First-principles data

Calculations on a neutral vacant nickel site (next to 4 Fe, 4 Ni, 2 Pd and 2 Pt) in Fe₃Pt₄PdNi₄ (No. 6) (24-atom cell, from the pure elements) with HSE06 (remark: doubtful: it includes the strain energy of another functional's geometry) yield a ΔE_f of 1.70 eV.

With HSE06, we obtain for a neutral vacant tellurium site (next to 4 Cd) in Cd₅HgSe₄Te₂ (No. 156) (36-atom cell, from the pure elements) (remark: doubtful: it includes the strain energy of another functional's geometry) a ΔE_f of 2.63 eV.

With HSE06, we obtain for neutral silver on the magnesium site (next to 4 Ag, 3 Ga and 7 Mg) in Mg₆Ag₂Ga (No. 164) (36-atom cell, from the pure elements) (remark: doubtful: it includes the strain energy of another functional's geometry) a ΔE_f of 0.21 eV.

Calculations on a neutral Mg-on-Au antisite in Mg3Pt2Au (P4/mmm) (54-atom cell, from the pure elements) with r2SCAN yield a ΔE_f of 0.83 eV.

Calculations on a neutral Pt-on-Y antisite in CaYPt2 (P4/mmm) (32-atom cell, from the pure elements) with PET-OMAD-S (machine-learned potential) yield a ΔE_f of 2.58 eV.

With r²SCAN+SOC, we obtain for a neutral vacant gold site (site 1 of 3) in Ba₂Au₄In₃Sb (No. 115) (30-atom cell, from the pure elements) (remark: doubtful: it includes the strain energy of another functional's geometry) a ΔE_f of 0.77 eV.

With r²SCAN+rVV10, we obtain for a neutral Cu interstitial in In6ReO12 (R-3) (38-atom cell, from the pure elements) (remark: doubtful: it includes the strain energy of another functional's geometry) a ΔE_f of 2.39 eV.

With r2SCAN, we obtain for a neutral H vacancy in Ca2AsH (Cmcm) (32-atom cell, from the pure elements) a ΔE_f of 1.34 eV.

With HSE06, we obtain for neutral scandium on the barium site in Ba₂ScTaO₆ (No. 38) (30-atom cell, from the pure elements) (remark: doubtful: it includes the strain energy of another functional's geometry) a ΔE_f of 0.78 eV.

Calculations on a neutral interstitial oxygen atom in TaCuAl₆ (No. 123) (32-atom cell, from the pure elements) with rMS-RPBEl (remark: doubtful: it includes the strain energy of another functional's geometry) yield a ΔE_f of -2.56 eV.

With PBEsol, we obtain for a neutral vacant tantalum site (site 3 of 3) in Ta₃W₂N₅ (No. 38) (50-atom cell, from the pure elements) a ΔE_f of 1.19 eV.

With PBEsol, we obtain for a neutral vacant zinc site (next to 12 Ni and 4 Zn) in ZrNi₈Zn₃ (No. 156) (36-atom cell, from the pure elements) a ΔE_f of 2.04 eV.